Computed values

Formula; Space group; System; Method; Remark; Result
CdSbI; P21/m; -; rVV10; -; volume 39.3 Å^3/atom
CsRbPdSe₂; No. 12; -; PBEsol; -; E_form -0.90 eV atom⁻¹
Ga3AlP2As2; Amm2; Ge substituting for As, 1 in 8; HSE06; -; ΔE_sub 1.93 eV
Sr₃SnGe₂F₁₈; No. 71; -; mBEEF; -; calculated band gap E_g 6.61 eV
NbW₂MoS₈; No. 1; W-site Ta (TaW) (site 1 of 2), 1 out of 6; r2SCAN+D3(BJ); -; electronic density of states near the Fermi level (within about 0.4 eV) 0.308 states/eV per atom
HfZrO₄; No. 109; neutral Zr vacancy defect (VZr), calculated in a cell of 48 atoms; PBEsol; -; "net spin magnetic moment per cell 4 μB; highest spin magnetic moment among all atomic sites 0.622 μB"
Ir₂Co(100) slab; No. 12; slab thickness = 18.6 Å; r2SCAN; -; electron work function 4.99 eV
Sr3CaPt2Pd; R3m; -; PET-OMat-S (machine-learned potential); -; volume 28.0 Å^3/atom
Ba3Sr5Bi8O20; Pm; -; r2SCAN; -; "ρ_calc 6.496 g/cc; mean distance to the closest neighbouring atom 2.182 Å; length of lattice vector a 7.861 Å; unit-cell edge length b 6.276 Å; unit-cell edge length c 14.72 Å; conventional unit-cell parameter β 90.00 degrees"
MgCdZn₂Te₄; No. 156; -; vdW-DF2; doubtful: it includes the strain energy of another functional's geometry; E_form -0.57 eV atom⁻¹
Ba3Ti2SnO9; P-3m1; -; r2SCAN; -; "length of lattice vector a 5.718 Å; unit-cell edge length c 7.005 Å"
Co₃Cu(11-20) slab; No. 166; slab thickness = 4.9 Å; AM05; -; electron work function 4.10 eV